Simulation summary

Calculations on YLaMg (space group No. 107) with HSE06 (remark: doubtful: the average over energy may be far from the value at the Fermi level itself, and can even change the other way) yield a density of states within about 0.2 eV of the Fermi level of 0.940 states/eV per atom.
With rVV10, we obtain for HfZrTiTe6 (space group P312) a volume of 30.3 Å³ per atom.
With HSE06, we obtain for LaAgOSe (space group P4/nmm) (+1% uniaxial strain along [001]) a volume of 20.2 Å³ per atom.
Calculations on MoNi2 (space group P6/mmm) with PBEsol yield a lowest optical phonon at the zone centre (negative if imaginary) of 105.1 cm⁻¹.